Simulation summary

[r2SCAN+rVV10] clean germanium (001) surface with a 2×1 reconstruction, reaction GeH3C4H9(g) → GeH2C4H9* + H* (dissociative adsorption) at the two atoms of one dimer (bare Ge and bare Ge), 2.56 nm² surface cell: d(Ge–Ge) at the TS (bond formed) = 2.92 angstrom, transition-state interatomic distance of the H–Ge bond made in the reaction = 1.67 angstrom, R(Ge-H) in the transition-state geometry, bond broken = 1.86 angstrom, lower bound on the imaginary frequency of the transition state = 207 cm-1